Simulation summary

We ran r²SCAN+rVV10 on the reaction O-H* + HfCp(NMe2)3 → O-Hf(C5H5)(NMe2)2* + HNMe2 (HfCp(NMe2)3 = (cyclopentadienyl)tris(dimethylamido)hafnium) at a full inhibitor layer of trichloro(propyl)silane (bound by Si(nPr)Cl3 + H* → SiC3H7Cl2* + HCl; 2.5 per nm²), less one molecule per cell, on a-HfO2 (6.7 OH/nm²) (simulation cell cross-section 1.19 nm²) (remark: not checked against measurements; a surface atom is drawn up, over an unknown barrier; from a constrained structure, not a true saddle; one patch of a glass that a learned potential made; the top may be a constrained point on the way into the layer) and found that its ETS − E(separated reactants) is 0.44 eV and its change in transition-state energy on inhibition, inhibited minus uninhibited, most favourable site on each surface is 2.17 eV.
We ran r²SCAN+rVV10 on the reaction MoCp2H2 → C10H11Mo* + H* (by C-H scission; MoCp2H2 = bis(cyclopentadienyl)dihydridomolybdenum) at a full inhibitor layer of (dimethylamino)trimethylsilane (bound by SiMe3(NMe2) → SiC5H14N* + ½ H2; 2.0 per nm²) on clean W(110) (simulation cell cross-section 1.48 nm²) (remark: not checked against measurements; other bonds change too; the inhibitors move aside, over an unknown barrier; the top may be a constrained point on the way into the layer) and found that its ETS − E(separated reactants) is 1.41 eV.
We ran r²SCAN+rVV10 on the reaction [C2H5O]* + HfCl4 → Cl* + [C2H5O]HfCl3 at a full inhibitor layer of ethanol (bound by EtOH + OH* → C2H5O* + H2O; 4.7 per nm²) on a-Ta2O5 (4.7 OH/nm²) (simulation cell cross-section 1.27 nm²) (remark: not checked against measurements; from a constrained structure, not a true saddle; one patch of a glass that a learned potential made; the products lie above the transition state; the slab has a lower form; the top may be a constrained point on the way into the layer) and found that its ETS − E(separated reactants) is -0.34 eV.
We ran r²SCAN+rVV10 on the reaction F* + MoOCl4 → Cl* + MoOFCl3 on amorphous Al2O3 bearing 7.2 fluorine atoms per square nanometer (simulation cell cross-section 1.11 nm²) (remark: this method missed its lab check on barriers; a lower path may exist; one patch of a glass that a learned potential made; the slab has a lower form) and found that its ETS − E(separated reactants) is -0.31 eV.
We ran rev-vdW-DF2//r²SCAN+rVV10 on the reaction Mo(cht)(CO)3 → Mo(cht)(CO)2* + CO* (Mo(cht)(CO)3 = tricarbonyl(cycloheptatriene)molybdenum) at a full inhibitor layer of butanal (bound by butanal → C4H7O* + ½ H2; 5.9 per nm²) on clean Mo(110) (simulation cell cross-section 1.54 nm²) (remark: not checked against measurements; from a constrained structure, not a true saddle) and found that its ETS − E(separated reactants) is 4.48 eV, its activation energy from the adsorbed state is 4.94 eV and its change in transition-state energy on inhibition, inhibited minus uninhibited, most favourable site on each surface is 9.42 eV.
We ran r²SCAN+rVV10 on the reaction [C6H13S]* + MoO2Cl2 → Cl* + [C6H13S]MoO2Cl at a full inhibitor layer of hexanethiol (bound by HexSH → C6H13S* + ½ H2; 5.6 per nm²) on TiN (100), bare (simulation cell cross-section 1.78 nm²) (remark: not checked against measurements; from a constrained structure, not a true saddle; the top may be a constrained point on the way into the layer) and found that its ETS − E(separated reactants) is 1.53 eV.
When the reaction N-H* + Hf(MeCp)2Me(OMe) → N-Hf(MeCp)2(OMe)* + CH4 (Hf(MeCp)2Me(OMe) = methoxo(methyl)bis(methylcyclopentadienyl)hafnium) at a full inhibitor layer of butanal (bound by butanal → C4H8O*; 0.9 per nm²) on amorphous Si3N4 with 4.3 NH2 and 4.3 NH per 100 Å² of surface (simulation cell cross-section 1.16 nm²) is calculated with r²SCAN+rVV10 (remark: not checked against measurements; its edge-sharing tetrahedra may be unusually reactive; one patch of a glass that a learned potential made; the slab has a lower form), the ETS − E(separated reactants) is -0.03 eV, the activation energy from the adsorbed state is 1.04 eV, the change in transition-state energy on inhibition, inhibited minus uninhibited, most favourable site on each surface is -0.05 eV, the ΔE_rxn (separated reactants → adsorbed products) is -1.86 eV and the reaction energy to the fully separated products, referenced to the separated reactants is -1.76 eV.
When the reaction O-[C5H13O2Si]* + Ru(EtCp)(dmpd) → O-Ru(EtCp)* + [C5H13O2Si]dmpd (Ru(EtCp)(dmpd) = (2,4-dimethylpentadienyl)(ethylcyclopentadienyl)ruthenium) at a full inhibitor layer of trimethoxy(propyl)silane (bound by Si(nPr)(OMe)3 + H* → SiC5H13O2* + CH4O; 2.8 per nm²) on a-SiO2 (4.1 OH/nm²) (simulation cell cross-section 1.45 nm²) is calculated with optB88-vdW//r²SCAN+rVV10 (remark: not checked against measurements; a structure isn't fully relaxed; from a constrained structure, not a true saddle; one patch of a glass that a learned potential made; the slab has a lower form), the ETS − E(separated reactants) is 4.59 eV and the activation energy from the adsorbed state is 5.47 eV.
When the reaction Ru(C6H6)(chd) → Ru(chd)* + C6H6* (Ru(C6H6)(chd) = (benzene)(1,3-cyclohexadiene)ruthenium) at a full inhibitor layer of acetic acid (bound by AcOH → C2H3O2* + ½ H2; 7.6 per nm²), less one molecule per cell, on bare Ru(0001) (1.57 nm² cell) is calculated with rev-vdW-DF2//r²SCAN+rVV10 (remark: not checked against measurements; a structure isn't fully relaxed; a surface atom is drawn up, over an unknown barrier; from a constrained structure, not a true saddle; its electronic state is in doubt), the ETS − E(separated reactants) is 6.72 eV, the activation energy from the adsorbed state is 7.16 eV and the change in transition-state energy on inhibition, inhibited minus uninhibited, most favourable site on each surface is 9.27 eV.
We ran rev-vdW-DF2//r²SCAN+rVV10 on the reaction O-H* + RuO4 → O-RuO3(OH)* on hydroxylated m-ZrO2(-111) with 4.5 bridging OH/nm² (simulation cell cross-section 1.33 nm²) (remark: r2SCAN+rVV10 missed its lab check on barriers) and found that its ETS − E(separated reactants) is -0.13 eV.
We ran rev-vdW-DF2 on r²SCAN+rVV10 geometries on the reaction Si-Si + HF → Si-F + H-Si of one molecule with one Si-Si bond in a-SiOₓ (x = 1.75, Si40O70 model) (at one 2.35 Å bond picked for a low product, with the attacked Si bonded to 3 O and 1 Si, and the leaving Si to 3 O and 1 Si at angles of 106°, 111° and 113° to the bond) (remark: barely checked against measurements; the glass is a bond-switching model; other bonds change too; probably about 0.2 eV too low, to judge by coupled cluster on molecules) and found that its transition state energy ETS (referenced to the free gas and pristine glass) is 1.29 eV and its barrier height from the molecule's lowest-energy configuration adjacent to the bond is 1.72 eV.
We ran rev-vdW-DF2//r²SCAN+rVV10 on the reaction O-[C5H13O2Si]* + MoO2Cl2 → O-MoOCl2(O[C5H13O2Si])* at a full inhibitor layer of trimethoxy(propyl)silane (bound by Si(nPr)(OMe)3 + H* → SiC5H13O2* + CH4O; 2.0 per nm²), less one molecule per cell, on amorphous TiO2 with 4.1 OH per nm² (1.46 nm² cell) (remark: not checked against measurements; from a constrained structure, not a true saddle; one patch of a glass that a learned potential made) and found that its ETS − E(separated reactants) is 0.03 eV and its activation energy from the adsorbed state is 0.99 eV.
We ran PBE0-D3(BJ) on r²SCAN+rVV10 geometries on the reaction Si-N + H2O → Si-OH + H-N of one molecule with one Si-N bond in amorphous SiOCN with 11% H (modelled as Si40O40N18C10H14) (at one 1.73 Å bond picked as typical, with the attacked Si bonded to 2 O, 1 N and 1 C, and the leaving N to 3 Si at angles of 116° and 118° to the bond) (remark: barely checked against measurements; the glass is a bond-switching model; probably about 0.2 eV too low, to judge by coupled cluster on molecules; the attacked bond doesn't fully break; a higher saddle may lie on the way) and found that its transition state energy ETS (referenced to the free gas and pristine glass) is 1.59 eV and its barrier height from the molecule's lowest-energy configuration adjacent to the bond is 2.17 eV.
We ran rev-vdW-DF2//r²SCAN+rVV10 on the reaction RuCp2 → C10H9Ru* + H* (by C-H scission; RuCp2 = bis(cyclopentadienyl)ruthenium) at a full inhibitor layer of 3-hexyne (bound by hexyne → C6H9* + ½ H2; 2.7 per nm²) on clean Cu(111) (simulation cell cross-section 1.48 nm²) (remark: not checked against measurements; an unconfirmed saddle; the inhibitors move aside, over an unknown barrier) and found that its ETS − E(separated reactants) is 1.59 eV, its activation energy from the adsorbed state is 2.10 eV and its change in transition-state energy on inhibition, inhibited minus uninhibited, most favourable site on each surface is 1.13 eV.
When the reaction B-O + HF → B-F + H-O of one molecule with one B-O bond in borosilicate glass with four B to 15 Si (modelled as Si30B8O72) (at one 1.37 Å bond picked for a low transition state, with the attacked B bonded to 3 O, and the leaving O to 1 B and 1 Si at an angle of 124° to the bond) is calculated with PBE0-D3(BJ) on r²SCAN+rVV10 geometries (remark: barely checked against measurements; the glass is a bond-switching model; probably about 0.2 eV too low, to judge by coupled cluster on molecules), the transition state energy ETS (referenced to the free gas and pristine glass) is 0.44 eV and the barrier height from the molecule's lowest-energy configuration adjacent to the bond is 0.89 eV.